Simulation summary

compound & space group & method & result \\
\hline
tetragonal ScCd2Sn & P4/mmm & r²SCAN & spectral extent of optical hyperbolicity 0.00 eV; mean interband ε″ (800–2500 nm) 31 \\
tetragonal TbIr2Si2 & P4/nmm & r²SCAN & mean atoms-in-molecules (AIM) charge on Tb 1.72 e; mean atoms-in-molecules (AIM) charge on Ir -1.99 e; mean atoms-in-molecules (AIM) charge on Si 1.13 e \\
CaZrF6 & Cmme & r²SCAN shifted to the HSE06 gap & refractive index along the a axis at 589 nm 1.53; refractive index n along [010] at λ = 589 nm 1.56; refractive index along the c axis at 589 nm 1.56 \\
LiLaBiH & P4/nmm & r²SCAN & NN La–H separation 2.49 Å; NN Li–Bi separation 2.86 Å \\